Calculated properties

| Formula | Space group | Case | Functional | Result | experiment |
|---|---|---|---|---|---|
| hexagonal lanthanum sesquioxide | P-3m1 | - | PET-OMat-S (machine-learned potential) | Hill-averaged shear modulus GH 36.19 GPa; Young's modulus E in the Hill approximation 98.14 GPa; elastic modulus C11 196.7 GPa; elastic modulus C12 118.0 GPa; elastic modulus C13 78.75 GPa; elastic modulus C33 125.5 GPa | - |
| MgZnW2O8 | P2 | - | PET-OMAD-S (machine-learned potential) | Hill-averaged shear modulus GH 56.82 GPa; Young's modulus E in the Hill approximation 151.0 GPa; νH 0.329; vL (polycrystal) 5.486 km s⁻¹; transverse sound velocity vt of the polycrystalline aggregate 2.772 km s⁻¹; Debye temperature derived from elastic moduli 416.6 K | - |
| TiGe | F-43m | on the lattice of SnGe | MACE-MPA-0 (machine-learned potential) | Hill-averaged shear modulus GH 1.92 GPa; Young's modulus E in the Hill approximation 5.65 GPa; elastic modulus C11 37.44 GPa; elastic modulus C12 26.99 GPa; elastic modulus C44 0.83 GPa | - |
| zinc-blende tantalum(IV) carbide | - | - | PET-OMat-S (machine-learned potential) | Hill-averaged shear modulus GH 57.51 GPa; Young's modulus E in the Hill approximation 158.7 GPa; elastic modulus C11 280.4 GPa; elastic modulus C12 189.1 GPa; elastic modulus C44 67.11 GPa | TaC (B1, Fm-3m): shear modulus = 220 GPa (300 K); TaC (Fm-3m): Young's modulus = 540 GPa |
| AlAs₂Ga₂Sb | P3m1 | - | PBEsol | Hill-averaged shear modulus GH 33.47 GPa; Young's modulus E in the Hill approximation 84.86 GPa; elastic modulus C11 107.3 GPa; elastic modulus C12 40.17 GPa; elastic modulus C13 31.71 GPa; elastic modulus C33 127.1 GPa | - |
| CrO₄Si | Cmmm | - | MACE-MPA-0 (machine-learned potential) | Hill-averaged shear modulus GH 118.9 GPa; Young's modulus E in the Hill approximation 304.5 GPa | - |
| elemental sulfur (S) | P3₂21 | - | r²SCAN | Hill-averaged shear modulus GH 6.48 GPa; Young's modulus E in the Hill approximation 16.44 GPa; elastic modulus C11 7.89 GPa; elastic modulus C12 2.96 GPa; elastic modulus C13 5.47 GPa | S (Fddd): Young's modulus = 19.4 GPa; S (amorphous, glassy): shear modulus = 2.1 GPa (273 K) |
| AlAs₃GaIn | P3m1 | - | PET-OMat-S (machine-learned potential) | Hill-averaged shear modulus GH 32.21 GPa; Young's modulus E in the Hill approximation 81.27 GPa; elastic modulus C11 104.6 GPa; elastic modulus C12 34.46 GPa; elastic modulus C13 29.68 GPa; elastic modulus C33 114.4 GPa | - |
| As₂In₃Sb | I-4m2 | - | r²SCAN | Hill-averaged shear modulus GH 25.38 GPa; Young's modulus E in the Hill approximation 65.49 GPa; elastic modulus C11 91.93 GPa; elastic modulus C12 24.24 GPa; elastic modulus C13 40.37 GPa; elastic modulus C33 73.87 GPa | - |
| Cs₂F₆MoTl | Fm-3m | - | PBE | Hill-averaged shear modulus GH 10.14 GPa; Young's modulus E in the Hill approximation 27.44 GPa; elastic modulus C11 59.07 GPa; elastic modulus C12 17.25 GPa; elastic modulus C44 5.95 GPa; maximum atom-resolved spin moment 1.693 μ_B | - |
| HfSSe | P3m1 | - | PBE+D3(BJ) | Hill-averaged shear modulus GH 27.28 GPa; Young's modulus E in the Hill approximation 66.08 GPa; elastic modulus C11 132.8 GPa; elastic modulus C12 25.58 GPa; elastic modulus C13 8.55 GPa | - |
| ordered Ga₀.₂Al₀.₈P | Imm2 | - | PET-MAD-S 1.6+D3(BJ) (machine-learned potential) | Hill-averaged shear modulus GH 48.64 GPa; Young's modulus E in the Hill approximation 121.9 GPa | - |
| half-Heusler BiNiSc | - | - | r²SCAN | Hill-averaged shear modulus GH 61.47 GPa; Young's modulus E in the Hill approximation 153.0 GPa; elastic modulus C11 189.6 GPa; elastic modulus C12 54.74 GPa; elastic modulus C44 57.79 GPa | - |
| Li₂Se₂V | Fmm2 | - | PET-OMat-S (machine-learned potential) | Hill-averaged shear modulus GH 16.28 GPa; Young's modulus E in the Hill approximation 41.58 GPa; maximum zone-centre phonon frequency ω_max of the modelled cell 407.1 cm-1; E − E(P-4m2 order, 67% unlike pairs) 44.23 meV/atom | - |
| Co₆TaTi | P4/mmm | - | EAM (force field) | Hill-averaged shear modulus GH 67.95 GPa; Young's modulus E in the Hill approximation 181.6 GPa; elastic modulus C11 236.8 GPa; elastic modulus C12 166.9 GPa; elastic modulus C13 157.0 GPa; elastic modulus C33 230.8 GPa | - |
| CrO₁₂W₃ | R-3 | - | PET-OMAD-S (machine-learned potential) | Hill-averaged shear modulus GH 57.63 GPa; Young's modulus E in the Hill approximation 111.1 GPa; elastic modulus C11 117.6 GPa; elastic modulus C12 1.42 GPa; elastic modulus C13 -11.92 GPa; elastic modulus C33 120.6 GPa | - |